{"formula": "K2Mg(CO3)2·4H2O", "sg": "P21/c", "case": "(100) surface, ending in H over O", "xc": "r2SCAN+rVV10", "outward relaxation of surface H atoms relative to the slab center [Å]": -0.02}
{"formula": "Sn2WO5", "sg": "P21/c", "case": "(100) surface, ending in O over Sn", "xc": "r2SCAN+rVV10", "outward relaxation of surface O atoms relative to the slab center [Å]": -0.06}
{"formula": "molybdenum monophosphide", "sg": "I41md", "case": "(001) surface, top layer P, then Mo and, on the other side, top layer Mo, then P", "xc": "DFT (r2SCAN)", "avg. surface energy γs [J m⁻²]": 2.00, "mean tensile surface stress τ (in-plane average) [N/m]": -0.7}
{"formula": "KLi2BO3", "sg": "Pnma", "case": "(100) surface, top layer K, then O, from the bulk band edges", "xc": "DFT (r2SCAN)", "VBM depth below vacuum [eV]": 4.57}
{"formula": "CaSiP2", "sg": "P41212", "case": "(001) surface, ending in 2 P over Ca, from the bulk band edges", "xc": "hybrid DFT (HSE06)", "electron affinity χ [eV]": 3.85}
{"formula": "Ag2GaBSe4", "sg": "I-4", "case": "(110) surface, top layer Se, then AgGa, from the bulk band edges", "xc": "hybrid DFT (HSE06)", "electron affinity χ [eV]": 4.00}
{"formula": "discandium trisulfide", "sg": "P-1", "case": "Cl_S, site multiplicity 2, Wyckoff letter i, coordinates 0.35, 0.22, 0.38", "xc": "r2SCAN with HSE06 band edges", "(0/1+) CTL above the VBM [eV]": 2.19, "(0/1+) CTL below the CBM [eV]": 0.04}
{"formula": "SrThBr6", "sg": "Pmma", "case": "H_i", "xc": "DD-RSH-CAM", "(1-/1+) CTL above the VBM [eV]": 2.92, "(1-/1+) CTL below the CBM [eV]": 1.91}
{"formula": "BaGe7P12", "sg": "R-3", "case": "(11-20) surface, ending in P over P and BaGe, from the bulk band edges", "xc": "DFT (r2SCAN)", "electron affinity χ [eV]": 3.63}
{"formula": "α-LiAlSi2O6", "case": "Li_Al", "xc": "hybrid DFT (HSE06)", "remark": "further charges may be stable", "(1-/0) CTL above the VBM [eV]": 1.44, "(1-/0) CTL below the CBM [eV]": 6.10, "(2-/1-) CTL above the VBM [eV]": 1.74, "(2-/1-) CTL below the CBM [eV]": 5.80}
{"formula": "gallium mononitride", "case": "Ca_Ga-v_Ga associate", "xc": "hybrid DFT (HSE06)", "remark": "the host may rearrange around Ca_Ga–v_Ga(0); Ca_Ga–v_Ga can rearrange into a lower defect", "E_bind (positive means attraction) for EF = Ev + Eg/2 [eV]": 0.79, "E_bind (positive means attraction) for neutral pair from neutral constituents [eV]": 2.08}
{"formula": "SrCa3IrO6", "sg": "C2", "case": "(110) surface, ending in Sr over O, from the bulk band edges", "xc": "hybrid DFT (HSE06)", "electron affinity χ [eV]": 2.13}